Computed values

Crystal & Symmetry & Case & Theory & Remark & Result \\
\hline
NaAlAsH & P63mc & - & PET-MAD-S 1.6 (machine-learned potential) & - & average volume per atom 18.7 A^3/atom \\
Ge3Sn5 & R3m & - & DFT-LDA & - & average volume per atom 29.8 A^3/atom \\
PbSi6C7 & I-4m2 & - & MGGAC & doubtful & harmonic mean of the directional hole effective masses 0.810 m₀ \\
Ru2CuAl3 & Cmmm & - & RPA@r2SCAN & - & formation energy per atom -0.61 eV atom⁻¹ \\
intermetallic Ca2GaAl & R3m & on the lattice of Ba2GaAl & HISS & - & theoretical electronic band gap 0.00 eV \\
intermetallic Rh2CuAl & P4/mmm & - & PET-OMat-S (machine-learned potential) & - & softest optical mode frequency at q = 0 (negative if unstable) 86.51 cm-1 \\
lithium scandium carbide LiScC & F-43m & +2% uniaxial strain along [111] & DFT (PBEsol) & - & softest optical mode frequency at q = 0 (negative if unstable) 456.4 cm-1 \\
YSc3C2Se2 & P3m1 & on the lattice of YSc3C2S2 & hybrid DFT (HSE06) & - & theoretical electronic band gap 0.00 eV \\
Rb2SiP2 & Ibam & - & DFT (PBEsol) & - & softest optical mode frequency at q = 0 (negative if unstable) 55.02 cm-1; direction-averaged optical dielectric constant 5.601; direction-averaged n(0) 2.367 \\
barium indium oxide Ba3In2O6 & I4/mmm & - & DFT (PBEsol) & - & theoretical minimum direct band gap 1.498 eV \\
Ba3S2Se & P-3m1 & - & DFT (PBEsol) & - & incompressibility 44 GPa \\
intermetallic W3Ta & Pmm2 & - & DFT (r2SCAN) & - & ρ_calc 18.28 g cm⁻³; average nearest-neighbor distance 2.618 angstrom; cell parameter a 5.101 angstrom; lattice constant b 5.104 angstrom; c 5.111 angstrom; avg. 1NN shell distance (Ta site) 2.915 angstrom \\
Si3Al5 & Cmmm & - & DFT (r2SCAN) & doubtful & mean density of states in a window of roughly ±0.2 eV centred on E_F 0.349 states/eV per atom \\
SnSeTe & P-3m1 & - & rVV10 & - & mean density of states in a window of roughly ±0.2 eV centred on E_F 0.640 states/eV per atom \\
cesium silver rhodium fluoride Cs2AgRhF6 & Fm-3m & - & rev-vdW-DF2 & - & formation energy per atom -2.10 eV atom⁻¹ \\
tin zinc nitride Sn2ZnN & C2/m & - & hybrid DFT (HSE06) & - & formation energy per atom 0.51 eV atom⁻¹ \\
lanthanum molybdenum nitride LaMoN2 & P4/mmm & - & vdW-DF-C09 & - & mean density of states in a window of roughly ±0.2 eV centred on E_F 0.336 states/eV per atom; mean magnitude of the group velocity on the Fermi surface 6.507 10⁵ m/s \\
Sr6Ca2N4Se & R3m & +1.6% biaxial strain in the (0001) plane & r2SCAN+D4 & - & strain energy 3.212 meV per atom; mean biaxial stress (tension positive) 1.178 GPa \\
intermetallic Zr3Zn & I4/mmm & - & DFT (r2SCAN) & - & formation energy per atom -0.13 eV atom⁻¹ \\
intermetallic TaWRu6 & P4/mmm & - & DFT (r2SCAN) & - & mean density of states in a window of roughly ±0.2 eV centred on E_F 1.012 states/eV per atom \\
BaAl2Se2Te2 & Cccm & +2% uniaxial strain along [100] & r2SCAN+D4+SOC & - & theoretical minimum direct band gap 2.899 eV \\
Ba4Mg2BiAsSb2 & Pm & - & DFT (PBEsol) & - & average volume per atom 35.4 A^3/atom \\
Ga2SbBi & I-42d & - & TASK & - & mean density of states in a window of roughly ±0.2 eV centred on E_F 0.007 states/eV per atom \\
tin silicide SnSi4 & C2/m & - & DFT (r2SCAN) & - & mean bond length between the Sn site and its 4 nearest neighbours 2.576 angstrom \\